Calculated properties

A-lanthanum oxide
functional: vdW-DF-cx
remark: doubtful: it includes the strain energy of another functional's geometry
formation energy from the elements: -3.66 eV/atom
observed: formation enthalpy -1793.7 kJ/mol (A-type, 298 K)

Ni6InSnBiSb (Pmm2)
functional: DFT (r2SCAN)
remark: doubtful: it includes the strain energy of another functional's geometry
formation energy from the elements: -0.03 eV/atom

CdGaInSe<sub>4</sub> (I-4)
functional: SevenNet-l3i5 (machine-learned potential)
formation energy from the elements: -0.61 eV/atom

Al<sub>2</sub>BGaNP<sub>3</sub> (Amm2)
functional: MACE-MPA-0 (machine-learned potential)
formation energy from the elements: -0.44 eV/atom